PBEsol predicts that an O-for-F substitution (next to 1 Co and 2 Mg) in orthorhombic MgCoF4 (magnesium cobalt fluoride) [Cmmm, no. 65] (+1% equibiaxial strain parallel to (001), a {001} plane of the underlying tetragonal lattice, O doping level 6.25%) has an a-axis length of 6.627 Å, a b of 6.656 Å, a c-axis lattice parameter of 3.083 Å, an average distance from the dopant site to its 3 nearest neighbors of 1.934 Å and a ΔV_atom/V_atom of -0.423 %. r²SCAN+D3(BJ) predicts that a Br-for-Se substitution (site 3 of 5) in trigonal Hf2 S3 Se5 Sn2 [P3m1, no. 156] (on 1 of 15 sublattice sites) has an a-axis length of 3.732 Å, a c-axis lattice parameter of 24.52 Å, an average distance from the dopant site to its 3 nearest neighbors of 2.817 Å and a ΔV_atom/V_atom of 0.033 %. r²SCAN predicts that rhombohedral CdZn3Se4 (cadmium zinc selenide) [R3m, no. 160] has an a-axis length of 4.078 Å and a c-axis lattice parameter of 40.32 Å. r²SCAN gives a Ba-for-La substitution in rhombohedral MgLa2SnO6 (magnesium lanthanum tin oxide) [R-3, no. 148] (on 1 of 6 sublattice sites) an a-axis length of 5.724 Å, a c-axis lattice parameter of 13.80 Å, an average distance from the dopant site to its 3 nearest neighbors of 2.641 Å and a ΔV_atom/V_atom of 1.333 %. r²SCAN gives a Co-for-Pt substitution (next to 4 Cu and 8 Pt) in tetragonal Pt6CuSb (platinum copper antimonide) [P4/mmm, no. 123] (on 1 of 24 sublattice sites) an a-axis length of 3.938 Å, a c-axis lattice parameter of 7.950 Å, an average distance from the dopant site to its 12 nearest neighbors of 2.713 Å and a ΔV_atom/V_atom of -0.515 %. r²SCAN predicts that Ga3AlNAs3 [Pm] has an a-axis length of 6.213 Å, a b of 3.748 Å and a c-axis lattice parameter of 6.596 Å. r²SCAN gives a Se-for-Cu substitution in chalcopyrite CuBS2 (on 1 of 8 sublattice sites) an a-axis length of 5.103 Å, a c-axis lattice parameter of 8.918 Å, an average distance from the dopant site to its 4 nearest neighbors of 2.493 Å and a ΔV_atom/V_atom of 3.188 %. r²SCAN predicts that a Sb-for-Ge substitution (site 4 of 6) in monoclinic SnGe11 (tin germanide) [C2, no. 5] (on 1 of 22 sublattice sites) has an a-axis length of 8.636 Å, a b of 8.672 Å, a c-axis lattice parameter of 7.097 Å, an average distance from the dopant site to its 4 nearest neighbors of 2.746 Å and a ΔV_atom/V_atom of 2.386 %. PBEsol predicts that trigonal intermetallic Fe7Co2 [P-3m1, no. 164] has an a-axis length of 3.965 Å, a c-axis lattice parameter of 7.280 Å, a mass per unit volume of 8.524 g cm⁻³, a ⟨d_NN⟩ of 2.418 Å and a shortest interatomic distance of 2.415 Å. r²SCAN gives stannite Cu2ZnSiS4 [I-42m, no. 121] an a-axis length of 5.226 Å and a c-axis lattice parameter of 10.48 Å. r²SCAN gives tetragonal In5Se8 (indium selenide) [I-4m2, no. 119] (remark: doubtful: the cells may differ in a second way, such as a distortion that only some of them made, so their differences needn't come from the stated change) an a-axis length of 7.766 Å and a c-axis lattice parameter of 11.81 Å. r²SCAN predicts that cubic B1 Bi2 Pd6 [Fm-3m, no. 225] has an a-axis length of 8.424 Å.